First-principles data

V2Pt intermetallic (Fmmm) by MEAM (force field) (remark: without LO-TO splitting) -> highest Γ-point phonon frequency 355 cm-1
ordered Hf0.75Ti0.25Bi (Pmmn) by rVV10 (remark: without LO-TO splitting) -> highest Γ-point phonon frequency 207 cm-1
Hf2TiTe6 (R-3) by rVV10 (remark: without LO-TO splitting) -> highest Γ-point phonon frequency 203 cm-1
Ag2Cu7 (R-3) by PET-OMat-S (machine-learned potential) (remark: without LO-TO splitting) -> highest Γ-point phonon frequency 218 cm-1
CaLaAgSe3 (calcium lanthanum silver selenide) (P2_1/m) by PBEsol (remark: without LO-TO splitting) -> highest Γ-point phonon frequency 189 cm-1
NbVC (niobium vanadium carbide) (C2/m) by PBEsol (remark: without LO-TO splitting) -> highest Γ-point phonon frequency 719 cm-1
Y3PtAu2In3 (P-62m) by MACE-MPA-0 (machine-learned potential) (remark: without LO-TO splitting) -> highest Γ-point phonon frequency 151 cm-1
Y5CN4 (R-3m) by PET-OMat-S (machine-learned potential) (remark: without LO-TO splitting) -> highest Γ-point phonon frequency 532 cm-1